rev-vdW-DF2 run on solid Ga2(C11H23NO3)2(Me)2 (C11H23NO3 has SMILES COCCN(CC(C)(C)[O-])CC(C)(C)[O-]), molecular crystal, space group P-1, 1 formula unit per primitive cell, hypothetical packing copied from the Al analogue (remark: this method missed its lab check on differences between like compounds; melting and decomposition are ignored; this method overstates metal-organics' vapor pressures, on average over tenfold; this functional's sublimation energies depend on the pseudopotentials) finished: log10(p_vap/Pa) at 25 °C = -9.0, log10(p_vap/Pa) at 175 °C = 0.0, log10(p_vap/Pa) at 225 °C = 1.9, log10(p_vap/Pa) at 275 °C = 3.4, sublimation temperature at 1 Torr vapor pressure = 506 K
r²SCAN+rVV10//rev-vdW-DF2 run on solid Hf(C6H10NO)2(NEt2)2 (C6H10NO has SMILES CN=C(C)C=C(C)[O-]), molecular crystal, space group C2/c, 2 formula units per primitive cell, hypothetical packing copied from the Zr analogue (remark: the same calculation in rev-vdW-DF2 missed its lab check on differences between like compounds; melting and decomposition are ignored) finished: log10(p_vap/Pa) at 25 °C = -5.6, log10(p_vap/Pa) at 100 °C = -0.7, log10(p_vap/Pa) at 150 °C = 1.5, log10(p_vap/Pa) at 200 °C = 3.3, sublimation temperature at 1 Torr vapor pressure = 439 K
r²SCAN+rVV10//rev-vdW-DF2 run on solid C2H9B3Cl2N4 (SMILES CN(C)B1NB(Cl)NB(Cl)N1), molecular crystal, space group P-1, 4 formula units per primitive cell (remark: the same calculation in rev-vdW-DF2 missed its lab check on differences between like compounds; melting and decomposition are ignored; a very soft mode may overstate the entropy and pressure) finished: log10(p_vap/Pa) at 25 °C = -1.4, log10(p_vap/Pa) at 50 °C = -0.1, log10(p_vap/Pa) at 100 °C = 2.0, log10(p_vap/Pa) at 150 °C = 3.6, sublimation temperature at 1 Torr vapor pressure = 376 K
rev-vdW-DF2 run on solid Cr(tBu-amd)2(C4H6N3) (C4H6N3 has SMILES Cc1n[n-]c(C)n1), molecular crystal, space group C2/c, 2 formula units per primitive cell (remark: this method missed its lab check on differences between like compounds; melting and decomposition are ignored; this method overstates metal-organics' vapor pressures, on average over tenfold; this functional's sublimation energies depend on the pseudopotentials) finished: log10(p_vap/Pa) at 25 °C = -6.8, log10(p_vap/Pa) at 150 °C = 0.7, log10(p_vap/Pa) at 200 °C = 2.5, log10(p_vap/Pa) at 250 °C = 4.0, sublimation temperature at 1 Torr vapor pressure = 461 K
PBE0-D4//rev-vdW-DF2 run on solid Gd(C12H22NO2)3 (C12H22NO2 has SMILES CCC(C=C([O-])C(C)(C)C)=NCCOC), molecular crystal, space group P-1, 2 formula units per primitive cell, hypothetical packing copied from the Nd analogue (remark: the same calculation in rev-vdW-DF2 missed its lab check on differences between like compounds; melting and decomposition are ignored; this method overstates metal-organics' vapor pressures, on average over tenfold) finished: log10(p_vap/Pa) at 25 °C = -5.8, log10(p_vap/Pa) at 225 °C = 4.3, log10(p_vap/Pa) at 275 °C = 5.6, log10(p_vap/Pa) at 325 °C = 6.8, sublimation temperature at 1 Torr vapor pressure = 435 K
r²SCAN+rVV10//rev-vdW-DF2 run on solid-phase Mn(C11H12N)(CO)3, molecular crystal, space group P-1, 2 formula units per primitive cell (remark: the same calculation in rev-vdW-DF2 missed its lab check on differences between like compounds; melting and decomposition are ignored) finished: log10(p_vap/Pa) at 25 °C = -4.0, log10(p_vap/Pa) at 75 °C = -1.0, log10(p_vap/Pa) at 125 °C = 1.2, log10(p_vap/Pa) at 175 °C = 2.9, sublimation temperature at 1 Torr vapor pressure = 424 K